Computed values

Formula & Space group & System & Theory & Remark & Result \\
\hline
titanium monoboride (TiB) & I4₁/amd & - & rSCAN & - & density of electronic states g(E) within roughly 0.2 eV on either side of the Fermi level 0.490 states/eV per atom \\
LaAuCuGa & R3m & - & vdW-DF-cx & - & density of electronic states g(E) within roughly 0.2 eV on either side of the Fermi level 0.636 states/eV per atom; average electron speed at the Fermi level 4.081 10⁵ m/s \\
ordered Ta₁.₅Nb₀.₅Rh₂In & Amm2 & +0.8% biaxial strain in the (010) plane & DFT (PBEsol) & - & density of electronic states g(E) within roughly 0.2 eV on either side of the Fermi level 0.808 states/eV per atom; ΔE vs. the undeformed cell 1.608 meV/atom; average in-plane stress (tensile positive) 2.042 GPa \\
Ru₂AgCu₃ & Amm2 & at 6 GPa & r2SCAN meta-GGA & - & density of electronic states g(E) within roughly 0.2 eV on either side of the Fermi level 1.089 states/eV per atom \\
La₂CoGa & R3m & - & HSE06 hybrid DFT & doubtful: the average over energy may be far from the value at the Fermi level itself, and can even change the other way & density of electronic states g(E) within roughly 0.2 eV on either side of the Fermi level 0.439 states/eV per atom \\
zirconium ditelluride (ZrTe₂) & R-3m & +2.4% uniaxial strain along [11-20], other dimensions held & HSEsol+SOC & - & density of electronic states g(E) within roughly 0.2 eV on either side of the Fermi level 0.165 states/eV per atom; average electron speed at the Fermi level 4.522 10⁵ m/s \\
MoSiSb & I4mm & - & r²SCAN+D3(BJ)+SOC & - & density of electronic states g(E) within roughly 0.2 eV on either side of the Fermi level 0.457 states/eV per atom; average electron speed at the Fermi level 6.601 10⁵ m/s \\
TiMo3B4 & Pmm2 & on the lattice of TiNb3B4 & r²SCAN+SOC & - & density of electronic states g(E) within roughly 0.2 eV on either side of the Fermi level 0.409 states/eV per atom \\
ordered Sn₀.₅Ge₀.₅ & R-3m & +2% biaxial strain in the (0001) plane, other dimensions held & DFT (PBEsol) & - & density of electronic states g(E) within roughly 0.2 eV on either side of the Fermi level 0.192 states/eV per atom; average electron speed at the Fermi level 5.098 10⁵ m/s; ΔE vs. the undeformed cell 7.115 meV/atom; average in-plane stress (tensile positive) 2.035 GPa \\
Y₂CoAl₃ & Cm & - & N12 & - & density of electronic states g(E) within roughly 0.2 eV on either side of the Fermi level 0.785 states/eV per atom \\
Ba2Cu3P & Pmm2 & - & r²SCAN+rVV10 & - & density of electronic states g(E) within roughly 0.2 eV on either side of the Fermi level 0.412 states/eV per atom \\
Si₂CGe & Pmm2 & -2.25% uniaxial strain along [010] & DFT (PBEsol) & - & density of electronic states g(E) within roughly 0.2 eV on either side of the Fermi level 0.123 states/eV per atom; direction-averaged Drude plasma frequency 1.994 eV; ρ × λ (directional average) 58.63 10⁻¹⁶ Ω m² \\
LaPtPdIn & R3m & - & DFT-LDA & - & density of electronic states g(E) within roughly 0.2 eV on either side of the Fermi level 0.516 states/eV per atom; average electron speed at the Fermi level 5.444 10⁵ m/s \\
Hf3TaC4 & Pmmm & - & optB88-vdW & - & density of electronic states g(E) within roughly 0.2 eV on either side of the Fermi level 0.205 states/eV per atom \\
FeGaGe & F-43m & - & DFT (PBEsol) & - & density of electronic states g(E) within roughly 0.2 eV on either side of the Fermi level 0.836 states/eV per atom; average electron speed at the Fermi level 4.256 10⁵ m/s; shear modulus (VRH average) 41.62 GPa; Young's modulus (Voigt–Reuss–Hill average) 113.6 GPa; elastic modulus C11 185.7 GPa; elastic modulus C12 116.6 GPa \\
ZrCu₃S₄ & P-43m & - & SOGGA & doubtful: the average over energy may be far from the value at the Fermi level itself, and can even change the other way & density of electronic states g(E) within roughly 0.2 eV on either side of the Fermi level 0.956 states/eV per atom \\
BaMnO₂ & Cmcm & on the lattice of BaCuO2 & r2SCAN meta-GGA & - & density of electronic states g(E) within roughly 0.2 eV on either side of the Fermi level 0.169 states/eV per atom; degree of spin polarisation around EF -8.45 %; largest local magnetic moment (spin contribution) 3.259 Bohr magnetons \\
Nb₃Pd₂ & I4/mmm & +3% biaxial strain in the (001) plane & r²SCAN-L & - & density of electronic states g(E) within roughly 0.2 eV on either side of the Fermi level 0.917 states/eV per atom \\
iron disilicide (FeSi₂) & Fm-3m & +3.6% biaxial strain in the (001) plane, other dimensions held & GW (G0W0 from PBEsol) & - & density of electronic states g(E) within roughly 0.2 eV on either side of the Fermi level 1.021 states/eV per atom; average electron speed at the Fermi level 3.661 10⁵ m/s \\
TiMo₂Ru & Immm & - & SOGGA & - & density of electronic states g(E) within roughly 0.2 eV on either side of the Fermi level 0.642 states/eV per atom; average electron speed at the Fermi level 5.595 10⁵ m/s \\
ZrTa₂C & Cmmm & -1% biaxial strain in the (001) plane & DFT (PBEsol) & - & density of electronic states g(E) within roughly 0.2 eV on either side of the Fermi level 0.475 states/eV per atom; average electron speed at the Fermi level 3.848 10⁵ m/s; ΔE vs. the undeformed cell 4.560 meV/atom; average in-plane stress (tensile positive) -4.621 GPa \\
TaW2CN2 & Amm2 & - & BLYP & - & density of electronic states g(E) within roughly 0.2 eV on either side of the Fermi level 0.341 states/eV per atom \\
ScIn₃ & I4/mmm & on the lattice of YIn3 & mBEEF & - & density of electronic states g(E) within roughly 0.2 eV on either side of the Fermi level 0.560 states/eV per atom; average electron speed at the Fermi level 7.133 10⁵ m/s \\
ScRh₃B₂ & P6/mmm & on the lattice of YRh3B2 & WC & - & density of electronic states g(E) within roughly 0.2 eV on either side of the Fermi level 0.419 states/eV per atom \\
WMo₂ & P-1 & +3% biaxial strain in the (010) plane, other dimensions held & MVS & - & density of electronic states g(E) within roughly 0.2 eV on either side of the Fermi level 0.527 states/eV per atom \\
Pb₂Si₃C₃ & Pm & - & LDA (VWN) & - & density of electronic states g(E) within roughly 0.2 eV on either side of the Fermi level 0.289 states/eV per atom \\
VWCN & P3m1 & +0.8% uniaxial strain along [11-20] & HSE06 hybrid DFT & - & density of electronic states g(E) within roughly 0.2 eV on either side of the Fermi level 0.085 states/eV per atom \\
TiAlC₂ & P4/mmm & - & HSE06 hybrid DFT & - & density of electronic states g(E) within roughly 0.2 eV on either side of the Fermi level 0.382 states/eV per atom; average electron speed at the Fermi level 5.793 10⁵ m/s \\
TiTaWAl & Pmmm & - & DFT (PBEsol) & - & density of electronic states g(E) within roughly 0.2 eV on either side of the Fermi level 0.841 states/eV per atom; average electron speed at the Fermi level 3.275 10⁵ m/s; shear modulus (VRH average) 62.63 GPa; Young's modulus (Voigt–Reuss–Hill average) 169.0 GPa; direction-averaged Drude plasma frequency 4.398 eV; ρ × λ (directional average) 10.19 10⁻¹⁶ Ω m² \\
Ti₅Rh & P4/mmm & - & HISS+SOC & - & density of electronic states g(E) within roughly 0.2 eV on either side of the Fermi level 0.720 states/eV per atom \\
Zr₃Pb & P6₃/mmc & on the lattice of Zr3Ga & r2SCAN meta-GGA & - & density of electronic states g(E) within roughly 0.2 eV on either side of the Fermi level 0.736 states/eV per atom \\
AuAgCu₂ & P4/mmm & - & HISS & - & density of electronic states g(E) within roughly 0.2 eV on either side of the Fermi level 0.211 states/eV per atom; average electron speed at the Fermi level 10.65 10⁵ m/s \\